- V2AgO6 (P-1), (110) surface, 9.9 Å film: HISS magnetization M 0.11 μ_B/atom
- Au3 V1 (P4/nmm): PET-OMAD-S (machine-learned potential) V/N 16.0 Å³/atom
- Co1 Ru1 Y2, (110)-oriented film, approximately 7 Å thick, with Pt on the outermost Co sites: GGA-PBEsol average DOS within approximately ±0.2 eV of the Fermi level 0.793 states/eV per atom, maximum atom-resolved spin moment 0.629 μ_B
- ordered Sr0.75Ca0.25FeO3 (Amm2), neutral strontium vacancy (site 3 of 3), 40-atom host supercell, chemical potentials taken from the elemental phases: HSE (remark: doubtful: it includes the strain energy of another functional's geometry) energy of formation 9.56 eV